With HSE, we obtain for a Cd atom occupying an Al lattice site ($\mathrm{Cd_{Al}}$) in AlZn$_{2}$Rh$_{4}$Hf (P4/mmm) (sublattice concentration 1/4) a DOS near E$_{F}$ (about ±0.4 eV) of 0.207 states/eV per atom.

Calculations on a neutral vacancy on the Au sublattice ($\mathrm{V_{Au}}$) in InAuMg$_{2}$ (P4/mmm) (supercell size: 32 atoms) with r2SCAN+D3(BJ)+SOC yield a DOS near E$_{F}$ (about ±0.4 eV) of 0.325 states/eV per atom.

With r2SCAN+D3(BJ), we obtain for Nb$_{2}$Y$_{2}$C$_{3}$ (P$\bar{1}$) a DOS near E$_{F}$ (about ±0.4 eV) of 0.417 states/eV per atom.

With WC, we obtain for Ni$_{4}$CaSi$_{2}$ (P4$_{2}$/mnm) a DOS near E$_{F}$ (about ±0.4 eV) of 0.574 states/eV per atom.

Calculations on a Pb atom occupying an Ag lattice site ($\mathrm{Pb_{Ag}}$) in NiAgTe$_{2}$ (R$\bar{3}$m) (sublattice concentration 1/7) with r2SCAN+rVV10 yield a DOS near E$_{F}$ (about ±0.4 eV) of 0.559 states/eV per atom.

Calculations on a Cu atom occupying a Ru lattice site ($\mathrm{Cu_{Ru}}$) in Ru$_{2}$SrSiP (I4mm) (sublattice concentration 1/10) with HSEsol yield a DOS near E$_{F}$ (about ±0.4 eV) of 0.249 states/eV per atom.

With LDA, we obtain for a neutral O vacancy (next to 1 Mo and 1 Nb) in VNbMo2O10 (P4mm) (28-atom cell) a DOS near E$_{F}$ (about ±0.4 eV) of 0.271 states/eV per atom, a spin polarization near E$_{F}$ of 1.24 %, a total spin moment per cell of 0.232 μ_B and a maximum site-projected spin moment of 0.118 μ_B.

Calculations on P substituting for N (site 1 of 3) in ZrNb3CN3 (P3m1) (1 in 12) with optB88-vdW yield a DOS near E$_{F}$ (about ±0.4 eV) of 0.397 states/eV per atom.

With HSE, we obtain for Al substituting for Si (next to 3 Hf, 1 Si and 5 Ti) in Hf2Ti3Si4 (P21/c) (12.5% Al) a DOS near E$_{F}$ (about ±0.4 eV) of 0.481 states/eV per atom.

With LAK, we obtain for a Sb atom occupying an As lattice site ($\mathrm{Sb_{As}}$) in Sc$_{4}$AsSe$_{3}$ (I4/mmm) (sublattice concentration 1/4) a DOS near E$_{F}$ (about ±0.4 eV) of 0.511 states/eV per atom.

With LDA, we obtain for a Ta atom occupying a Ca lattice site ($\mathrm{Ta_{Ca}}$) (14-fold site) in Mg$_{4}$Ca$_{8}$Sr (C2/m) (sublattice concentration 1/16) a DOS near E$_{F}$ (about ±0.4 eV) of 1.148 states/eV per atom.

Calculations on W$_{3}$NbS$_{6}$Se$_{2}$ (Imm2) with vdW-DF3-opt2 (remark: doubtful) yield a DOS near E$_{F}$ (about ±0.4 eV) of 0.278 states/eV per atom.

With r2SCAN+D3(BJ)-ATM, we obtain for neutral C in an interstitial position ($\mathrm{C_{i}}$) in Zr$_{8}$NO$_{3}$ (C2/m) (supercell size: 36 atoms) a DOS near E$_{F}$ (about ±0.4 eV) of 0.386 states/eV per atom.

Calculations on a Zr atom occupying a La lattice site ($\mathrm{Zr_{La}}$) in AuRh$_{3}$La$_{2}$Sb$_{4}$ (C222) (sublattice concentration 1/6) with r²SCAN yield a DOS near E$_{F}$ (about ±0.4 eV) of 0.421 states/eV per atom.

Calculations on Fe substituting for Al (3-fold site) in NiAl3 (Pnma) (8.33% Fe) with LDA yield a DOS near E$_{F}$ (about ±0.4 eV) of 0.299 states/eV per atom.

Calculations on a Sc atom occupying a Cu lattice site ($\mathrm{Sc_{Cu}}$) in CuPt$_{7}$ (Fm$\bar{3}$m) (sublattice concentration 1/4) with HSE (remark: doubtful) yield a DOS near E$_{F}$ (about ±0.4 eV) of 0.834 states/eV per atom.

Calculations on Ni$_{6}$PtCo (P$\bar{6}$m2) with vdW-DF-cx yield a DOS near E$_{F}$ (about ±0.4 eV) of 1.516 states/eV per atom, a spin polarization near E$_{F}$ of -66.36 % and a maximum site-projected spin moment of 1.790 μ_B.

With GGA-PBEsol, we obtain for a neutral Al vacancy in LaZn2Al2 (I4/mmm) (25-atom cell) a DOS near E$_{F}$ (about ±0.4 eV) of 0.406 states/eV per atom.

With GGA-PBEsol, we obtain for a neutral Ti antisite on the Ta site ($\mathrm{Ti_{Ta}}$) (site 1 of 2) in NbTa$_{3}$Ti$_{4}$C$_{8}$ (P$\bar{1}$) (supercell size: 32 atoms) a DOS near E$_{F}$ (about ±0.4 eV) of 0.290 states/eV per atom.

Calculations on an Ag atom occupying a Pt lattice site ($\mathrm{Ag_{Pt}}$) (next to 11 Pt and 1 Rh) in Pt$_{8}$Rh (I4/mmm) (sublattice concentration 1/24) with HSE (remark: doubtful: the average over energy may be far from the value at the Fermi level itself, and can even change the other way) yield a DOS near E$_{F}$ (about ±0.4 eV) of 1.136 states/eV per atom.

With HSE, we obtain for a neutral Fe vacancy in Nb6FeRh (Pm-3) (32-atom cell) a DOS near E$_{F}$ (about ±0.4 eV) of 0.581 states/eV per atom.

Calculations on a neutral Cu antisite on the Al site ($\mathrm{Cu_{Al}}$) (next to 10 Al and 2 Cu) in Al$_{7}$Cu (Fm$\bar{3}$m) (supercell size: 64 atoms) with GGA-PBEsol yield a DOS near E$_{F}$ (about ±0.4 eV) of 0.388 states/eV per atom.

Calculations on Pd$_{3}$Ni$_{3}$C$_{2}$ (C2) with GGA-PBEsol yield a DOS near E$_{F}$ (about ±0.4 eV) of 0.517 states/eV per atom and a mixing enthalpy with respect to R$\bar{3}$c Ni$_{3}$C and R$\bar{3}$c Pd$_{3}$C of 44.64 meV per atom.

Calculations on MoZr$_{2}$B$_{6}$ (P6/mmm) with HSE yield a DOS near E$_{F}$ (about ±0.4 eV) of 0.282 states/eV per atom.

Calculations on Zn on a lattice site ($\mathrm{Zn_{Ti}}$) (11-fold site) in ω-Ti (sublattice concentration 1/36) with HSE yield a DOS near E$_{F}$ (about ±0.4 eV) of 0.619 states/eV per atom.

With GGA-PBEsol, we obtain for a neutral vacancy on the La sublattice ($\mathrm{V_{La}}$) (6-fold site) in La$_{5}$B$_{2}$N$_{4}$O$_{2}$ (P$\bar{1}$) (supercell size: 26 atoms) (remark: doubtful: it relaxed to a cell whose proportions differ from the given one's by over 8%) a DOS near E$_{F}$ (about ±0.4 eV) of 0.160 states/eV per atom.

With SCAN+rVV10, we obtain for α-Ta$_{2}$C (P$\bar{3}$m1) a DOS near E$_{F}$ (about ±0.4 eV) of 0.244 states/eV per atom.

With GGA-PBEsol, we obtain for Ta substituting for Nb in NbRhNi4 (F-43m) (1 in 4) a DOS near E$_{F}$ (about ±0.4 eV) of 1.175 states/eV per atom.

With r2SCAN+SOC, we obtain for a Zn atom occupying a Pt lattice site ($\mathrm{Zn_{Pt}}$) in PtRh$_{2}$ScB (P2/m) (sublattice concentration 1/6) a DOS near E$_{F}$ (about ±0.4 eV) of 0.232 states/eV per atom.

With GGA-PBEsol, we obtain for a Co atom occupying a Mn lattice site ($\mathrm{Co_{Mn}}$) (next to 12 Mn) in FeMn$_{7}$ (Fm$\bar{3}$m) (sublattice concentration 1/28) a DOS near E$_{F}$ (about ±0.4 eV) of 1.425 states/eV per atom, a spin polarization near E$_{F}$ of -4.98 % and a maximum site-projected spin moment of 1.197 μ_B.

Calculations on Cd substituting for Ca in Ca2Zn3 (P4/mbm) (1 in 12) with WC yield a DOS near E$_{F}$ (about ±0.4 eV) of 0.539 states/eV per atom.

With LDA, we obtain for a neutral vacancy on the N sublattice ($\mathrm{V_{N}}$) in Zr$_{6}$C$_{3}$N$_{2}$ (C2/m) (supercell size: 33 atoms) a DOS near E$_{F}$ (about ±0.4 eV) of 0.314 states/eV per atom.